With r2SCAN meta-GGA, we obtain for Sn at the Σ13 (431)[-111] symmetric tilt grain boundary in bcc Mo (substituting for Mo 1.7 Å from the boundary plane, one solute atom per 1.01 nm²) (remark: this method missed its lab check) a solute binding energy relative to a substitutional site in bulk Mo, negative if bound of -0.20 eV.